Simulation summary

When Zr$_{2}$SrBaO$_{6}$ (No. 63) (-0.8% (001) biaxial strain) is calculated with mBJ (remark: doubtful), the hole conductivity effective mass (directional harmonic mean) is 2.496 mₑ.
We ran PBE+D3(BJ) on monoclinic PtVSe₄ (P2/m) and found that its electronic density of states near the Fermi level (within about 0.2 eV) is 0.500 states/eV per atom, its spin polarization near the Fermi level is 59.67 % and its largest local magnetic moment (spin contribution) is 1.340 μB.